Calculated properties

Li2Ge3B12 (No. 131), (111) surface | r²SCAN | work function φ 3.9 eV
HoGa2 (P6/mmm), (10-11) surface | r²SCAN | work function φ 4.2 eV
Ba4Pt (No. 166) | r2SCAN+rVV10 | calculated electronic band gap 0.0 eV
NaSbSe2 (No. 166) | r²SCAN | net magnetic moment μ 0.0 μB per atom
CdGaF5 (No. 15), carriers: electrons | HSE06 (remark: or more) | smallest HSE06 direct gap between the first and second conduction bands near the band edge 3 eV
Ga8ON7 (No. 156) | r²SCAN | transparency bandwidth above the lowest plasmon energy 3.17 eV | width of the photon-energy interval showing hyperbolic behaviour 0.40 eV | metric chroma (C*) 12 | L* 33 | a* -3 | colour coordinate b* -11
CuPd3O6 (No. 65) | r2SCAN+U | net magnetic moment μ 0.0 μB per atom
MnTaTe (F-43m) | HSE06, on the structure from r2SCAN+rVV10 | optical dielectric constant ε∞ calculated with HSE06 20.54
TaNbO3F3 (No. 160) | r²SCAN | shear modulus 66 GPa | Young's modulus of elasticity 172 GPa
CsTlZnSiTe4 (Fdd2) | HSE06 | atomic volume 40 A^3/atom
SnO (tin monoxide) (No. 29) | r2SCAN+rVV10 | formation energy from the elements -1.4 eV atom⁻¹ [experiment: SnO (tetragonal, P4/nmm): formation enthalpy -280.71 kJ/mol (298 K)]
BaCuAg (No. 187), (10-12) surface | r²SCAN | surface energy 0.7 J/m²
OsWRe2O12 (R-3m), spin-orbit: if heavy | the Boltzmann equation for a metal (r2SCAN, scaled by Ziman's formula, with PBEsol's spin-orbit correction) | phonon-limited resistivity at 77 K from the Ziman formula (r2SCAN, including any spin-orbit correction) 1.39 uOhm cm
TaS2 (P63mc) | optB86b-vdW | D_calc 6.97 g/cm3 | energy relative to the most stable decomposition products -3 meV/atom | D(EF) 0.81 per eV per atom [experiment: TaS2 (2s, P63/mmc): density 6.93 g/cm³ (x-ray)]
LiCa3La3Mg6Au8Te6 (No. 129) | PBEsol | atomic volume 24 A^3/atom
Be5NiTe6 (No. 131) | HSE06 | calculated smallest valence-to-conduction band separation at the same k-point 2.10 eV